Simulation summary

According to r2SCAN meta-GGA, the (101) face of ScCu14Al (P4/mmm, #123) (remark: on the ScCu7 side of (101), N next to Sc, H to Cu and Sc) has an Ea(NH3* dissociation, r2SCAN) of 1.01 eV, an ETS for NH3 dissociation in r2SCAN of -0.27 eV and a DFT-r2SCAN energy of side-by-side NH3 dissociation products of -1.01 eV.
According to r2SCAN meta-GGA, an interstitial Cu atom (Cu_{i}) in V2Mo2O11 (P-1, #2) (remark: may include the filling of a band) has an Eb of one added Cu atom of 0.42 eV.
According to PBEsol against the same mixture relaxed again, YIrSi (Pnma, #62) (compare: mixture) has a formation energy with respect to competing phases (PBEsol) of -36 meV per atom.
According to GGA-PBEsol, Nb31C32 (Pm-3m) has a modulus of rigidity of 207 GPa and a Young's modulus E of 508 GPa.
At the r2SCAN meta-GGA level, CsIr2O6 (Fd-3m, #227) (remark: the magnetic order is undecided) shows a magnetic moment per atom of 0.00 μB/atom.
At the r2SCAN+rVV10 level, Sn3O2Br2 (C2/m, #12) shows a formation energy per atom of -1.14 eV/atom.
At the r2SCAN meta-GGA level, the (10-10) face of Tl2(CN2)3 (R-3c, #167) shows an E_surf of 0.40 J m⁻².
At the r2SCAN+rVV10 level, Ti13Se12S14 (P-3m1, #164) shows a formation energy per atom of -1.38 eV/atom.